DFT results

| Formula | Case | Method | Remark | Indium 3d core-level binding energy minus its mean value in the film without defects [eV] |
|---|---|---|---|---|
| a-InGaZnO4 | In atom (with a share of the trapped electrons; neighbours O at 2.08, 2.09 and 2.20 Å; nearest metal In at 2.75 Å; 2.76 Å from the defect) at interstitial H (charge -1; as a hydroxyl; nearest metals Zn at 2.4 Å, Ga at 2.4 Å, Zn at 2.5 Å, In at 2.7 Å and In at 2.8 Å) | r2SCAN ΔSCF | not checked against measurements; a learned potential made the glass; metals trap two of the electrons, and in HSE06 such forms are almost never as stable as charge +1; without the cell's charged background, about 0.2 eV higher per unit of positive charge | -0.29 |